First-principles data

Calculations on monoclinic (P21/c) HfO2 with Co on 3.12% of the cation sites and compensating vacancies on 1.56% of the O sites (stress-free, one quasi-random Hf31CoO63 cell) with r²SCAN+rVV10 (remark: not checked against measurements) yield a relative energy with respect to the ferroelectric Pca2_1 phase of -46.5 meV per formula unit.

Calculations on monoclinic (P21/c) HfO2 with C on 3.12% of the cation sites (stress-free, one quasi-random Hf31CO64 cell) with HSE06 on r²SCAN+rVV10 geometries (remark: not checked against measurements) yield a relative energy with respect to the ferroelectric Pca2_1 phase of -73.5 meV per formula unit.

Calculations on P42/nmc tetragonal ZrO2, B on 6.25% of cation sites, compensating O vacancies on 1.56% of O sites (cell and ions relaxed to zero stress, single Zr30B2O63 SQS cell) with r²SCAN (remark: the same calculation in r2SCAN+rVV10 missed its lab check; the tetragonal cell is distorted, and is tetragonal only on average) yield a relative energy with respect to the ferroelectric Pca2_1 phase of -23.8 meV per formula unit.

With LDA, we obtain for P42/nmc tetragonal HfO2, Zn on 9.38% of cation sites, compensating O vacancies on 4.69% of O sites (cell and ions relaxed to zero stress, single Hf29Zn3O61 SQS cell) (remark: the same calculation in r2SCAN+rVV10 missed its lab check; the tetragonal cell is distorted, and is tetragonal only on average) a relative energy with respect to the ferroelectric Pca2_1 phase of -39.8 meV per formula unit.